| Crystal | Space group | Functional | Result |
|---|---|---|---|
| BBaS₃ | P1, #1 | DFT (r2SCAN) | refractive index for light polarized at θ = 76° from z and φ = 20° from x 1.915; refractive index for light polarized at θ = 23° from z and φ = −105° from x 2.124; refractive index for light polarized at θ = 72° from z and φ = 114° from x 2.264 |
| CNAS (Al₃Ca₃NbO₁₄Si₂) | - | DFT (r2SCAN) | n (E ⊥ c) 1.760; refractive index for light polarized along the c axis 1.811 |
| AlBiCl₄Te | I4̄, #82 | r2SCAN and r2SCAN+rVV10 | n (E ⊥ c) 1.993; refractive index for light polarized along the c axis 1.976 |
| F₈O₅Sb₆ | P1, #1 | r2SCAN and r2SCAN+rVV10 | refractive index for light polarized at θ = 83° from z and φ = −90° from x 1.762; refractive index for light polarized at θ = 9° from z and φ = 54° from x 1.796; refractive index for light polarized at θ = 85° from z and φ = 179° from x 1.936 |